An In dopant on a Ga site (4-fold site) in orthorhombic Ga3ZnAg4Ca2 (C222, no. 21) (1 out of 9) was studied in HSE, where its D(E) averaged from about 0.4 eV below to about 0.4 eV above EF equals 0.391 states/eV per atom. A neutral Co vacancy in MnIr2Co (P4/mmm) (32-atom cell) was studied in HSE, where its net spin magnetisation per cell equals 42.99 μB and its largest on-site spin moment equals 3.928 μB. A Ga dopant on a Ge site in tetragonal Ru2ScGe2 (I4/mmm, no. 139) (x_Ga = 25%) was studied in PBEsol+DMFT, where its highest long-lived on-site d-electron moment in the paramagnetic (PM) phase equals 0.080 μB and its maximum instantaneous local moment of a d shell equals 1.454 μB. The (11-20) surface of Hf2GaN (R3m) (9.5 Å film) was studied in HSE, where its WF equals 3.38 eV. Within HSE, a Se dopant on an As site in orthorhombic SnCdPAs (I212121, no. 24) (1 out of 8) is found to have a calculated largest Eg near the Fermi energy of 0.538 eV and a calculated HOMO-LUMO gap of 0.000 eV. Within GGA-PBEsol, rhombohedral Cu5Mg (R32, no. 155) is found to have a D(E) averaged from about 0.4 eV below to about 0.4 eV above EF of 0.308 states/eV per atom. Ta substituting for Sn in Sr2SnO4 (Cmce) (1 in 4) was studied in r²SCAN, where its substitution energy equals -2.61 eV. Within GGA-PBEsol, hexagonal ordered Ba0.5Ca0.5As(11-20) surface (P-6m2, no. 187) (11.8 Å thin film) is found to have a WF of 2.82 eV. A Cd dopant on an Au site (next to 4 Au, 6 Pd and 2 Sc) in monoclinic Au5Pd5Sc2 (C2/m, no. 12) (1 out of 15) was studied in r²SCAN, where its lattice parameter a equals 12.32 Å, its b lattice parameter equals 3.950 Å, its c equals 9.130 Å, its ⟨dNN⟩ (dopant site, 12-fold coordination) equals 2.887 Å and its change in average atomic volume equals 0.327 %. Within r²SCAN, the (10-10) surface of Hf2Ni4ZnIn (P-3m1) (3.6 Å film) is found to have a D(E) averaged from about 0.2 eV below to about 0.2 eV above EF of 0.841 states/eV per atom. W substituting for Au in beta-Ti3Au (Pm-3n) (12.5% W) was studied in r²SCAN, where its lattice parameter a equals 5.088 Å, its ⟨dNN⟩ (dopant site, 12-fold coordination) equals 2.811 Å and its change in average atomic volume equals 0.225 %. orthorhombic BiLi9Sb2 (Immm, no. 71) was studied in LDA (remark: doubtful: it includes the strain energy of another functional's geometry), where its heat of formation equals -0.66 eV per atom. Within LDA, monoclinic Ni3Te2Se4(110) surface (C2/m, no. 12) (10.8 Å thin film) is found to have a D(E) averaged from about 0.2 eV below to about 0.2 eV above EF of 0.692 states/eV per atom. The (11-20) surface of BaCu2Se2 (P-3m1) (4.2 Å film) was studied in GGA-PBEsol, where its surface energy σ equals 0.30 J m⁻². A neutral Co self-interstitial in trigonal Al2CuNiCo (P3m1, no. 156) (30-atom supercell, referenced to the pure elements) was studied in GGA-PBEsol, where its formation energy E_f equals -1.33 eV. Within HSE, a neutral missing Mo atom in monoclinic MoNbTaP3 (Cm, no. 8) (36-atom supercell) is found to have a D(E) averaged from about 0.4 eV below to about 0.4 eV above EF of 0.257 states/eV per atom.